Computed values

Formula & Case & Method & Remark & Energy difference ΔE (two hydroxyls minus intact molecule) [eV] \\
\hline
one added water molecule (whole or as two hydroxyls) in amorphous InGaZnO4 of low density (5.53 g/cm³) & mean over sites beside voids & HSE06 & a learned potential made the glass; not checked against measurements, and a related check on crystals missed & -0.36 \\